Computed values

## trigonal Ta$_{5}$W$_{2}$CN$_{6}$ (P3m1, trigonal)
PBEsol results
heat of formation: -0.89 eV atom⁻¹